Relaxed structures from a DFT study of O on Si's site at the 90° Shockley partial in Si (Fd-3m)

They can include metastable forms and reference structures, such as a clean host or a free molecule. Learned potentials proposed many of the starting structures, and made any amorphous part.

The defect in the dipole's cell (OSi575), relaxed in r2SCAN:
576
Lattice="18.8433 -18.9121 -0.0004 21.0148 18.9121 -0.0003 0 0 15.3992" pbc="T T T"
Si 16.456 -12.985 0.042
Si 23.084 -12.99 0.048
Si 18.672 -12.199 0.039
Si 25.256 -12.152 0.043
Si 11.941 -9.828 0.026
Si 18.64 -9.837 0
Si 25.226 -9.816 -0.002
Si 7.473 -6.657 0.048
Si 29.579 -5.891 -0.001
Si 9.704 -5.785 0.045
Si 29.536 -3.528 0.026
Si 30.796 3.452 0.032
Si 30.749 5.843 0.025
Si 32.972 6.693 0.037
Si 26.264 9.036 -0.001
Si 28.497 9.855 0.026
Si 15.149 12.189 0.038
Si 21.749 12.208 0.036
Si 17.327 13.01 0.04
Si 23.966 12.993 0.045
Si 21.005 -16.152 0.098
Si 16.553 -15.346 0.08
Si 9.694 -3.369 0.068
Si 31.694 -2.758 0.083
Si 5.06 -2.749 0.106
Si 35.355 2.765 0.085
Si 8.649 2.899 0.131
Si 4.339 3.569 0.102
Si 17.223 15.363 0.089
Si 23.864 15.354 0.088
Si 19.403 16.164 0.093
Si 31.07 -0.461 0.239
Si 37.917 -0.392 0.179
Si 2.471 0.401 0.187
Si 35.651 0.406 0.23
Si 4.731 -0.393 0.258
Si 9.091 0.62 0.534
Si 11.363 0.632 1.426
Si 15.757 -0.391 1.695
Si 22.477 -0.398 1.75
Si 24.779 0.361 1.687
Si 13.15 -3.468 1.826
Si 19.906 -3.54 1.835
Si 15.452 -2.736 1.823
Si 22.147 -2.74 1.831
Si 18.024 0.397 1.757
Si 18.298 2.747 1.818
Si 25.018 2.712 1.814
Si 11.78 2.914 1.788
Si 27.331 3.406 1.797
Si 20.538 3.545 1.829
Si 13.994 3.604 1.806
Si 14.052 5.945 1.847
Si 15.294 -9.835 1.927
Si 21.944 -9.846 1.925
Si 28.515 -9.791 1.876
Si 17.525 -9.052 1.919
Si 24.139 -9.039 1.921
Si 17.559 -6.688 1.879
Si 24.154 -6.696 1.89
Si 30.707 -6.748 1.868
Si 19.793 -5.9 1.875
Si 26.361 -5.937 1.883
Si 32.877 -5.924 1.945
Si 13.085 -5.849 1.879
Si 26.404 -3.604 1.876
Si 27.368 5.809 1.87
Si 20.639 5.905 1.867
Si 29.607 6.627 1.946
Si 16.259 6.712 1.868
Si 22.874 6.689 1.874
Si 9.685 6.803 1.867
Si 16.274 9.058 1.906
Si 22.902 9.055 1.915
Si 11.89 9.84 1.87
Si 25.135 9.834 1.924
Si 18.473 9.858 1.915
Si 17.689 -16.142 2.013
Si 19.888 -15.351 2.014
Si 13.09 -13.012 1.969
Si 19.784 -12.995 1.97
Si 15.317 -12.207 1.961
Si 21.982 -12.2 1.966
Si 10.815 -9.022 1.953
Si 10.826 -6.617 1.958
Si 6.315 -5.888 1.978
Si 32.797 -3.576 1.989
Si 6.241 -3.515 2.017
Si 28.529 -2.687 2.016
Si 34.949 -2.743 2.01
Si 8.462 -2.648 2.029
Si 31.955 2.68 1.995
Si 5.438 2.769 2.037
Si 34.18 3.527 2
Si 7.568 3.661 2.044
Si 7.508 5.993 1.974
Si 29.611 9.032 1.952
Si 18.43 12.214 1.956
Si 25.106 12.209 1.962
Si 20.631 13.002 1.965
Si 20.522 15.358 2.008
Si 22.721 16.149 2.018
Si 1.395 -0.403 2.103
Si 34.465 -0.415 2.115
Si 38.997 0.409 2.092
Si 32.101 0.308 2.222
Si 5.801 0.421 2.207
O 28.458 -1.021 2.292
Si 8.084 -0.31 2.393
Si 12.381 -0.3 3.421
Si 27.916 -0.007 3.535
Si 14.677 0.412 3.594
Si 12.025 -2.642 3.742
Si 25.622 -0.454 3.692
Si 19.107 -0.399 3.685
Si 21.374 0.401 3.682
Si 28.407 2.447 3.674
Si 15.004 2.756 3.722
Si 21.63 2.753 3.747
Si 17.228 3.543 3.746
Si 23.898 3.526 3.741
Si 10.777 3.761 3.739
Si 25.222 -9.829 3.849
Si 14.164 -9.05 3.847
Si 20.843 -9.06 3.845
Si 27.419 -9.057 3.809
Si 14.195 -6.667 3.809
Si 20.865 -6.705 3.81
Si 27.417 -6.74 3.804
Si 29.626 -6.041 3.795
Si 16.45 -5.9 3.799
Si 23.074 -5.911 3.81
Si 29.632 -3.733 3.802
Si 23.149 -3.564 3.782
Si 16.554 -3.535 3.755
Si 25.352 -2.79 3.779
Si 18.818 -2.749 3.756
Si 17.327 5.9 3.785
Si 23.985 5.892 3.79
Si 10.781 6.067 3.779
Si 26.243 6.646 3.791
Si 19.543 6.699 3.795
Si 12.997 6.755 3.775
Si 26.262 9.035 3.84
Si 12.992 9.079 3.794
Si 19.569 9.058 3.834
Si 21.786 9.846 3.843
Si 15.186 9.861 3.827
Si 21.004 -16.154 3.946
Si 16.546 -15.353 3.929
Si 16.45 -12.993 3.891
Si 23.081 -12.995 3.897
Si 18.665 -12.208 3.888
Si 25.254 -12.162 3.893
Si 11.924 -9.856 3.876
Si 18.63 -9.849 3.85
Si 7.472 -6.657 3.897
Si 9.703 -5.786 3.894
Si 9.694 -3.369 3.917
Si 35.347 2.759 3.933
Si 30.705 3.34 3.884
Si 30.706 5.769 3.881
Si 32.939 6.652 3.889
Si 28.494 9.855 3.875
Si 15.142 12.202 3.862
Si 21.749 12.208 3.882
Si 17.324 13.012 3.882
Si 23.966 12.992 3.891
Si 17.215 15.365 3.927
Si 23.864 15.354 3.934
Si 19.396 16.163 3.933
Si 31.758 -2.861 3.967
Si 5.061 -2.75 3.954
Si 37.879 -0.396 3.994
Si 2.472 0.4 4.032
Si 35.589 0.391 4.024
Si 8.651 2.898 3.981
Si 4.337 3.565 3.951
Si 4.732 -0.394 4.106
Si 31.257 -0.591 4.317
Si 9.094 0.619 4.385
Si 11.368 0.631 5.278
Si 29.053 -0.67 5.39
Si 15.756 -0.388 5.544
Si 22.376 -0.394 5.641
Si 18.024 0.398 5.606
Si 24.615 0.403 5.618
Si 11.782 2.914 5.638
Si 27.295 3.394 5.617
Si 28.52 -9.802 5.729
Si 30.728 -6.779 5.727
Si 17.551 -6.693 5.732
Si 24.153 -6.706 5.736
Si 13.082 -5.852 5.729
Si 19.781 -5.904 5.73
Si 26.358 -5.94 5.723
Si 26.419 -3.606 5.693
Si 13.149 -3.469 5.675
Si 19.881 -3.545 5.697
Si 28.643 -2.942 5.73
Si 15.451 -2.735 5.674
Si 22.11 -2.744 5.7
Si 18.296 2.748 5.667
Si 24.974 2.736 5.677
Si 20.536 3.546 5.676
Si 13.997 3.604 5.656
Si 27.35 5.803 5.698
Si 14.054 5.945 5.696
Si 20.637 5.907 5.715
Si 16.26 6.713 5.713
Si 22.873 6.69 5.72
Si 9.687 6.795 5.719
Si 16.274 9.06 5.747
Si 11.899 9.816 5.725
Si 13.089 -13.016 5.819
Si 19.781 -12.998 5.819
Si 15.315 -12.209 5.81
Si 21.979 -12.205 5.816
Si 21.94 -9.851 5.775
Si 15.29 -9.838 5.777
Si 17.521 -9.056 5.77
Si 10.81 -9.028 5.801
Si 24.137 -9.048 5.77
Si 10.824 -6.621 5.806
Si 32.906 -5.97 5.809
Si 6.314 -5.888 5.826
Si 31.953 2.661 5.845
Si 34.174 3.525 5.847
Si 7.508 5.989 5.824
Si 29.593 6.614 5.791
Si 29.606 9.024 5.798
Si 22.899 9.055 5.762
Si 25.132 9.835 5.768
Si 18.474 9.856 5.763
Si 18.43 12.212 5.8
Si 25.104 12.209 5.809
Si 20.63 13.001 5.811
Si 17.687 -16.145 5.859
Si 19.886 -15.354 5.862
Si 32.847 -3.639 5.871
Si 6.239 -3.515 5.866
Si 34.977 -2.754 5.873
Si 8.462 -2.648 5.878
Si 1.382 -0.405 5.937
Si 38.976 0.403 5.917
Si 5.438 2.766 5.886
Si 7.568 3.657 5.893
Si 20.521 15.359 5.851
Si 22.72 16.147 5.863
Si 34.592 -0.409 6.013
Si 5.801 0.419 6.055
Si 8.084 -0.31 6.242
Si 32.311 0.321 6.166
Si 12.387 -0.299 7.275
Si 28.02 0.316 7.305
Si 25.737 -0.408 7.483
Si 14.686 0.415 7.452
Si 27.419 -6.743 7.647
Si 16.545 -3.535 7.61
Si 23.193 -3.538 7.619
Si 25.415 -2.751 7.603
Si 18.803 -2.748 7.616
Si 12.027 -2.641 7.593
Si 19.075 -0.396 7.554
Si 21.321 0.412 7.568
Si 28.402 2.651 7.577
Si 15.005 2.762 7.577
Si 21.614 2.76 7.605
Si 17.232 3.545 7.599
Si 23.877 3.546 7.607
Si 10.777 3.758 7.59
Si 17.326 5.904 7.638
Si 23.975 5.906 7.646
Si 10.782 6.063 7.632
Si 26.236 6.649 7.632
Si 12.999 6.746 7.629
Si 19.545 6.697 7.649
Si 16.455 -12.988 7.74
Si 23.08 -12.997 7.747
Si 18.67 -12.202 7.737
Si 25.253 -12.166 7.743
Si 11.928 -9.847 7.726
Si 18.635 -9.842 7.699
Si 25.222 -9.834 7.698
Si 20.849 -9.051 7.694
Si 27.418 -9.061 7.657
Si 14.167 -9.045 7.697
Si 7.472 -6.657 7.745
Si 14.194 -6.664 7.66
Si 20.878 -6.693 7.658
Si 29.641 -6.079 7.658
Si 16.447 -5.899 7.651
Si 23.091 -5.893 7.654
Si 9.703 -5.786 7.743
Si 29.653 -3.784 7.655
Si 30.731 3.381 7.739
Si 30.718 5.796 7.729
Si 32.948 6.666 7.738
Si 26.259 9.037 7.683
Si 12.999 9.067 7.653
Si 19.568 9.057 7.686
Si 15.197 9.838 7.684
Si 21.786 9.842 7.695
Si 28.493 9.855 7.721
Si 15.164 12.17 7.725
Si 21.746 12.205 7.733
Si 17.337 13.002 7.736
Si 23.964 12.988 7.741
Si 21.003 -16.156 7.794
Si 16.554 -15.347 7.777
Si 9.694 -3.368 7.766
Si 31.773 -2.892 7.814
Si 5.057 -2.751 7.802
Si 35.357 2.762 7.782
Si 8.65 2.896 7.83
Si 4.337 3.563 7.8
Si 17.241 15.355 7.784
Si 23.861 15.351 7.784
Si 19.416 16.16 7.788
Si 4.725 -0.395 7.95
Si 37.936 -0.394 7.864
Si 2.462 0.397 7.873
Si 35.682 0.405 7.908
Si 31.324 -0.61 8.167
Si 9.092 0.618 8.235
Si 29.074 -0.627 9.116
Si 11.365 0.631 9.127
Si 15.76 -0.388 9.409
Si 24.681 0.405 9.43
Si 26.436 -3.592 9.529
Si 13.15 -3.467 9.528
Si 19.899 -3.539 9.541
Si 28.649 -2.899 9.532
Si 15.451 -2.734 9.53
Si 22.135 -2.735 9.538
Si 22.422 -0.386 9.476
Si 18.029 0.399 9.485
Si 18.298 2.75 9.526
Si 24.984 2.75 9.524
Si 11.78 2.914 9.49
Si 20.539 3.546 9.543
Si 27.28 3.494 9.506
Si 13.993 3.61 9.512
Si 15.295 -9.833 9.626
Si 21.945 -9.846 9.624
Si 28.519 -9.802 9.579
Si 17.526 -9.051 9.619
Si 24.141 -9.041 9.617
Si 30.739 -6.796 9.591
Si 17.558 -6.687 9.581
Si 24.162 -6.697 9.581
Si 19.79 -5.898 9.577
Si 26.368 -5.929 9.564
Si 13.085 -5.848 9.58
Si 20.638 5.906 9.573
Si 27.343 5.867 9.567
Si 14.05 5.953 9.558
Si 29.6 6.636 9.641
Si 16.26 6.712 9.571
Si 22.875 6.689 9.584
Si 9.686 6.795 9.569
Si 29.61 9.039 9.648
Si 16.274 9.057 9.612
Si 22.9 9.054 9.618
Si 11.903 9.805 9.585
Si 25.136 9.827 9.622
Si 18.474 9.854 9.618
Si 17.696 -16.141 9.709
Si 19.892 -15.35 9.711
Si 13.096 -13.008 9.667
Si 19.786 -12.994 9.668
Si 15.322 -12.203 9.659
Si 21.983 -12.2 9.665
Si 10.814 -9.019 9.651
Si 10.826 -6.614 9.657
Si 32.917 -5.988 9.658
Si 6.313 -5.888 9.675
Si 32.87 -3.66 9.713
Si 6.238 -3.515 9.715
Si 34.992 -2.758 9.718
Si 8.46 -2.648 9.727
Si 31.969 2.669 9.693
Si 5.435 2.766 9.736
Si 34.188 3.533 9.695
Si 7.566 3.657 9.743
Si 7.507 5.988 9.674
Si 18.431 12.209 9.66
Si 25.105 12.204 9.661
Si 20.632 12.998 9.666
Si 20.524 15.355 9.711
Si 22.723 16.146 9.719
Si 1.404 -0.404 9.798
Si 39.012 0.409 9.784
Si 34.631 -0.408 9.856
Si 5.794 0.418 9.903
Si 32.36 0.328 10.001
Si 8.079 -0.31 10.09
Si 12.378 -0.3 11.124
Si 28.061 0.344 11.064
Si 25.789 -0.396 11.314
Si 14.673 0.413 11.301
Si 25.43 -2.737 11.44
Si 12.023 -2.641 11.444
Si 19.131 -0.396 11.416
Si 21.412 0.4 11.441
Si 28.418 2.671 11.411
Si 15.003 2.758 11.426
Si 10.776 3.762 11.441
Si 18.641 -9.837 11.549
Si 25.225 -9.826 11.547
Si 14.173 -9.039 11.546
Si 20.855 -9.046 11.543
Si 27.421 -9.049 11.504
Si 14.201 -6.658 11.509
Si 20.886 -6.687 11.505
Si 27.425 -6.73 11.491
Si 29.64 -6.041 11.499
Si 16.457 -5.894 11.501
Si 23.1 -5.884 11.499
Si 29.661 -3.739 11.478
Si 16.56 -3.53 11.46
Si 23.208 -3.527 11.462
Si 18.827 -2.744 11.466
Si 21.637 2.754 11.465
Si 17.227 3.546 11.452
Si 23.904 3.526 11.475
Si 17.326 5.903 11.491
Si 23.987 5.894 11.506
Si 10.78 6.068 11.484
Si 19.544 6.699 11.501
Si 26.242 6.656 11.514
Si 12.993 6.765 11.494
Si 12.986 9.092 11.53
Si 19.57 9.058 11.539
Si 15.19 9.849 11.545
Si 21.787 9.846 11.548
Si 21.004 -16.153 11.647
Si 16.563 -15.342 11.626
Si 16.461 -12.982 11.589
Si 23.082 -12.993 11.597
Si 18.675 -12.198 11.587
Si 25.255 -12.16 11.592
Si 11.934 -9.838 11.574
Si 7.471 -6.653 11.595
Si 9.703 -5.783 11.593
Si 9.692 -3.367 11.617
Si 31.8 -2.896 11.642
Si 35.369 2.768 11.63
Si 30.743 3.4 11.58
Si 30.727 5.811 11.574
Si 32.957 6.677 11.586
Si 26.261 9.042 11.55
Si 28.494 9.861 11.573
Si 15.151 12.184 11.596
Si 21.749 12.207 11.587
Si 17.33 13.004 11.593
Si 23.967 12.988 11.593
Si 17.228 15.356 11.645
Si 23.865 15.351 11.637
Si 19.408 16.16 11.644
Si 5.06 -2.751 11.655
Si 37.946 -0.392 11.716
Si 2.47 0.4 11.735
Si 8.649 2.899 11.681
Si 4.338 3.566 11.651
Si 4.73 -0.394 11.807
Si 35.696 0.411 11.759
Si 31.387 -0.609 11.968
Si 9.088 0.619 12.084
Si 29.149 -0.594 12.843
Si 11.36 0.631 12.977
Si 15.757 -0.389 13.247
Si 18.025 0.398 13.316
Si 11.778 2.913 13.339
Si 28.516 -9.787 13.432
Si 17.567 -6.682 13.43
Si 24.167 -6.69 13.428
Si 19.802 -5.893 13.427
Si 26.371 -5.917 13.407
Si 13.086 -5.847 13.429
Si 26.445 -3.579 13.368
Si 13.15 -3.466 13.376
Si 19.92 -3.533 13.393
Si 28.646 -2.841 13.354
Si 15.453 -2.734 13.375
Si 22.165 -2.732 13.393
Si 22.54 -0.394 13.363
Si 24.875 0.367 13.357
Si 18.299 2.748 13.372
Si 25.031 2.725 13.393
Si 27.331 3.438 13.386
Si 20.539 3.547 13.387
Si 13.993 3.603 13.359
Si 27.367 5.832 13.435
Si 14.052 5.943 13.403
Si 20.639 5.906 13.421
Si 16.258 6.712 13.421
Si 22.876 6.69 13.431
Si 9.686 6.807 13.42
Si 13.105 -12.996 13.515
Si 19.786 -12.992 13.519
Si 15.329 -12.195 13.508
Si 21.984 -12.197 13.516
Si 15.301 -9.826 13.475
Si 21.948 -9.842 13.473
Si 10.818 -9.016 13.501
Si 17.532 -9.045 13.468
Si 24.144 -9.034 13.466
Si 30.691 -6.702 13.483
Si 10.827 -6.613 13.506
Si 32.892 -5.952 13.527
Si 6.315 -5.888 13.528
Si 31.987 2.696 13.526
Si 34.201 3.547 13.539
Si 7.508 5.996 13.525
Si 29.61 6.642 13.492
Si 29.613 9.043 13.497
Si 16.275 9.058 13.462
Si 22.902 9.055 13.468
Si 25.135 9.834 13.479
Si 11.881 9.873 13.455
Si 18.474 9.857 13.468
Si 18.432 12.212 13.511
Si 25.105 12.209 13.515
Si 20.632 13.002 13.517
Si 17.693 -16.141 13.563
Si 19.891 -15.349 13.564
Si 32.818 -3.62 13.594
Si 6.24 -3.515 13.568
Si 34.962 -2.753 13.576
Si 8.461 -2.648 13.579
Si 38.999 0.409 13.647
Si 5.438 2.769 13.587
Si 7.568 3.663 13.593
Si 20.524 15.359 13.562
Si 22.723 16.148 13.57
Si 1.397 -0.403 13.655
Si 34.635 -0.4 13.701
Si 5.8 0.421 13.757
Si 32.376 0.36 13.823
Si 8.082 -0.31 13.943
Si 12.38 -0.3 14.971
Si 28.686 0.242 15.002
Si 14.677 0.411 15.146
Si 26.098 -0.453 15.245
Si 19.111 -0.398 15.241
Si 21.38 0.399 15.247
Si 27.411 -6.707 15.348
Si 16.457 -5.893 15.349
Si 16.558 -3.531 15.305
Si 23.235 -3.524 15.318
Si 18.821 -2.746 15.307
Si 25.476 -2.745 15.312
Si 12.025 -2.642 15.292
Si 28.541 2.622 15.281
Si 15.004 2.756 15.274
Si 21.634 2.752 15.304
Si 17.228 3.544 15.298
Si 23.902 3.527 15.308
Si 10.775 3.762 15.289
Si 17.327 5.902 15.339
Si 23.987 5.892 15.349
Si 10.779 6.067 15.331
Si 19.543 6.699 15.348
Si 12.995 6.755 15.329
Si 14.177 -9.034 15.396
Si 20.856 -9.045 15.394
Si 27.421 -9.032 15.357
Si 14.202 -6.655 15.358
Si 20.893 -6.684 15.357
Si 23.111 -5.882 15.352
Si 26.246 6.646 15.359
Si 12.991 9.079 15.354
Si 19.57 9.059 15.387
Si 21.787 9.846 15.396
Si 15.188 9.852 15.39
